Q: What does DFT (r2SCAN) give for monoclinic ordered HfSi0.75Ge0.25 (space group Pm, #6) (lattice fixed to that of Pt4Si3Ge)?
A: The average nearest-neighbor distance ⟨d_NN⟩ is 2.467 Å and the average distance from the Hf site to its 10 nearest neighbors is 2.801 Å.

Task: estimate the DFT (r2SCAN) result for LaInSiSn (space group Pmmm) (on the lattice of LaInGaSn).
Answer: average nearest-neighbor distance ⟨d_NN⟩ 3.233 Å and average distance from the Si site to its 12 nearest neighbors 3.312 Å

Q: What does DFT (r2SCAN) give for tetragonal RhIn2 (space group P4/mmm, #123) (lattice fixed to that of CoIn2)?
A: The average nearest-neighbor distance ⟨d_NN⟩ is 2.657 Å and the average distance from the Rh site to its 10 nearest neighbors is 2.706 Å.

Task: estimate the DFT (r2SCAN) result for MgZn2Se3 (space group Pmn21) (on the lattice of MgZn2S3).
Answer: average nearest-neighbor distance ⟨d_NN⟩ 2.358 Å and average distance from the Se site to its 4 nearest neighbors 2.374 Å

Q: What does DFT (r2SCAN) give for tetragonal AgLiIn2Se4 (space group I-4, #82) (lattice fixed to that of NaLiIn2Se4)?
A: The average nearest-neighbor distance ⟨d_NN⟩ is 2.639 Å and the average distance from the Ag site to its 4 nearest neighbors is 2.713 Å.

Task: estimate the DFT (r2SCAN) result for monoclinic ordered Sr0.5Ba0.5O2 (space group C2, #5) (lattice fixed to that of SrCaO4).
Answer: average nearest-neighbor distance ⟨d_NN⟩ 1.754 Å and average distance from the Ba site to its 8 nearest neighbors 2.633 Å

Q: What does DFT (r2SCAN) give for tetragonal RbMg4PAs2 (space group P4/mmm, #123) (lattice fixed to that of CsMg4PAs2)?
A: The average nearest-neighbor distance ⟨d_NN⟩ is 2.784 Å and the average distance from the Rb site to its 20 nearest neighbors is 4.188 Å.

Q: What does DFT (r2SCAN) give for rhombohedral ordered In0.8Al0.2N (space group R3m, #160) (-4.5% [1-100] uniaxial strain, lateral dimensions fixed)?
A: The average nearest-neighbor distance ⟨d_NN⟩ is 2.041 Å, the minimum first-shell distance around N is 1.843 Å and the largest N–ligand distance in the first coordination shell is 2.165 Å.

Task: estimate the hybrid DFT (HSE06) result for orthorhombic ordered Mg0.75Hg0.25S (space group Cmmm, #65) (applied [100]–[010] shear of +1.8%).
Answer: average nearest-neighbor distance ⟨d_NN⟩ 2.614 Å, minimum first-shell distance around Mg 2.581 Å and largest Mg–ligand distance in the first coordination shell 2.659 Å

Task: estimate the DFT (r2SCAN) result for LaLuScCd3 (space group I4/mmm) (on the lattice of LaLuScAg3).
Answer: average nearest-neighbor distance ⟨d_NN⟩ 3.043 Å and average first-shell bond length around the Cd site 3.261 Å

Task: estimate the hybrid DFT (HSE06) result for orthorhombic SrGa2O4 (space group Pnma, #62) (lattice fixed to that of SrAl2O4).
Answer: average nearest-neighbor distance ⟨d_NN⟩ 2.011 Å and average distance from the Ga site to its 6 nearest neighbors 1.980 Å

Q: What does DFT (r2SCAN) give for Ti10CdIn (space group C2/m) (-3% uniaxial strain along [100], other dimensions held)?
A: The average nearest-neighbor distance ⟨d_NN⟩ is 2.838 Å, the minimum first-shell distance around Cd is 2.897 Å and the largest Cd–ligand distance in the first coordination shell is 2.960 Å.